Calculated properties

revPBE+D3(BJ) gives ordered Sn0.25Ge0.75O2 (space group Cmmm) (uniaxial strain ∥ [010]: +1.2%) a hole mass (harmonic mean over directions) of 1.488 m_e.